Simulation summary

BaSrLaBiO6 in P-1 was studied in PBEsol, on the structure from HSE06, of the electrons alone, at long wavelengths, where its n (PBEsol) equals 2.173 and its birefringence Δn calculated with PBEsol equals 0.024.